Calculated properties

Compound, Space group, System, Method, Remark, Result
cassiterite (stannic oxide), -, "Ca-on-Sn substitution (CaSn), net magnetization 3 μB (q = +1), 2 μB (q = 0)", DFT (r2SCAN), "the spin is unsure; a lower electronic state was found; one charge would lose its carrier to a band; such barriers missed their lab check, and real ones can be far lower", Marcus capture barrier (electron capture at charge +1) 2.09 eV; classical capture barrier from the configuration-coordinate curves (hole capture at charge 0) 0.30 eV; Marcus capture barrier (hole capture at charge 0) 0.30 eV
bixbyite indium(III) oxide, #206, "Mo–vacancy defect pair (MoIn–VIn), 6-fold O-coordinated In site (mean distance 2.19 Å) and 6-fold O-coordinated In site (mean distance 2.19 Å), total magnetic moment 1 μB for q = +3 and 0 μB for q = +2", DD-r2SCAN, "one charge is never the lowest (negative U); such barriers missed their lab check, and real ones can be far lower", Marcus capture barrier (electron capture at charge +3) 0.00 eV
anatase titania, #141, "Cu-on-Ti substitution (CuTi), net magnetization 4 μB (q = +1), 3 μB (q = 0)", HISS, "the same atoms are lower as another defect; a real capture probably passes through an excited state; such barriers missed their lab check, and real ones can be far lower", Marcus capture barrier (electron capture at charge +1) 0.65 eV
diamond cubic silicon, #227, "Au–B defect pair (AuSi–BSi), net magnetization 1 μB (q = +1), 2 μB (q = 0)", hybrid DFT (HSE06), "the spin is unsure; such barriers missed their lab check, and real ones can be far lower", Marcus capture barrier (electron capture at charge +1) 1.76 eV; Marcus capture barrier (hole capture at charge 0) 0.08 eV